Calculated properties

Calculations on the reaction O-Ni(iPr-amd)* + H2 → O-NiH* + HiPr-amd (co-reactant's ligand exchange; following O-H* + Ni(iPr-amd)2 → O-Ni(iPr-amd)* + HiPr-amd; the grafted Ni is bonded to one O and one OH of the surface; iPr-amd = N,N'-diisopropylacetamidinato) on hydroxylated α-cristobalite SiO2(101) with 4.9 single silanols per nm² (1.63 nm² cell) with r2SCAN+rVV10 (remark: this method missed its lab check on barriers; a spin crossing wasn't calculated; the reference surface isn't in its lowest form; the reference surface relaxed to a lower form; the saddle may be that of another motion) yield a ΔETS with reactants at infinite separation as reference of 0.61 eV, a barrier for the back reaction of the adsorbed products of 1.17 eV and an overall activation energy, largest rise from any state to a later one, with desorption included of 1.94 eV. Calculations on the reaction Si-Si + H2S → Si-SH + H-Si of one molecule with one Si-Si bond in a-SiC:H with 42 at.% H (modeled as Si40C44H60) (mean over 3 typical bonds) with PBE0-D3(BJ) on r2SCAN+rVV10 geometries (remark: barely checked against measurements; the glass is a bond-switching model; probably about 0.2 eV too low, to judge by coupled cluster on molecules; many such bonds gave no path) yield an energy of the activated complex relative to the free gas and the bare glass of 2.55 eV and an activation energy relative to the molecule's lowest-energy state next to the bond of 1.88 eV.